Simulation summary

Formula & Symmetry & System & Theory & Remark & Work function [eV] & expt. \\
\hline
IrNi4 & - & (100)-cut slab, approximately 8 Å thick, {310} in cubic notation & HISS & doubtful & 4.45 & - \\
Ba5Ag (110) surface & P4/mmm & 8.8 Å slab & r2SCAN+SOC & - & 2.29 & - \\
ZrAg4 & - & (001)-cut slab, slab thickness ca. 14 Å, Miller indices {110} in the underlying cubic lattice, Cu substitution at the outermost Ag positions & DFT (PBEsol) & - & 3.85 & - \\
YbNi2Ge2 (100) surface & I4/mmm & 4.0 Å slab & DFT (r2SCAN) & - & 4.18 & - \\
AuNiSb (110) surface & F-43m & 10.6 Å slab & hybrid DFT (HSE06) & - & 4.87 & - \\
TbB6 (111) surface & Pm-3m & 7.1 Å slab & DFT (PBEsol) & - & 4.68 & TbB6 (Pm-3m): work function = 3.26 eV (thermionic emission) \\
Fe3Pt2Pd & - & (101) film, about 10 Å thick ({301} on the underlying tetragonal axes), with Mn for the outermost Pt & hybrid DFT (HSE06) & - & 4.15 & - \\
AlSnS2 & I4/mcm & (100) surface, 11.7 Å film & DFT (r2SCAN) & doubtful & 4.34 & - \\
YPd2Sn & Fm-3m & (110) surface, 4.7 Å film & DFT (PBEsol) & - & 3.37 & - \\
NbSiSe & P4/nmm & freestanding sheet, 3 ML & HISS+SOC & doubtful & 4.67 & - \\
RuIrCuAl (110) surface & P4mm & 4.0 Å slab & DFT (LDA) & - & 4.95 & - \\
NbTe5 & Cmcm & freestanding sheet, 1-layer slab & SCAN+rVV10 & - & 4.21 & - \\
BaZnSn2 & Cmcm & (001) surface, 7.1 Å film & HSE12s & doubtful & 3.90 & - \\
Ti3Ni2 (110) surface & P4/mmm & 4.2 Å slab & DFT (PBEsol) & - & 4.00 & - \\
HfZrNbS6 & P312 & freestanding sheet, 1-layer slab & HSE06+D3(BJ) & - & 5.39 & - \\
TiNiGe2 (100) surface & P4/nmm & 11.0 Å slab & AM05 & - & 4.18 & - \\
UCuGa & P63/mmc & (10-10) surface, 11.9 Å film & DFT (PBEsol) & - & 4.62 & - \\
Ta5Mo4Ni & P4/mmm & (101) surface, 9.4 Å film & vdW-DF-cx & - & 3.76 & - \\
MnAsS4 & - & tin at the arsenic position in a sheet, 1/6 substitution & HISS & - & 5.84 & - \\
Ti3Ir2CuGaAl2 (010) surface & Amm2 & 6.2 Å slab & DFT (PBEsol) & - & 4.47 & - \\
SrIn5 (100) surface & Cmmm & 9.4 Å slab & DFT (PBEsol) & - & 3.70 & - \\
TaP (100) surface & I41md & 5.0 Å slab & DFT (r2SCAN) & - & 4.76 & - \\
GeTiTe3 & - & P substituting for Te in a sheet, 1 in 24 & DFT (r2SCAN) & doubtful: the cells may be in different spin or electronic states, so their differences needn't come from the stated change & 4.58 & - \\
MoAl4 & I4/m & (001) surface, 10.5 Å film & TM & - & 4.46 & - \\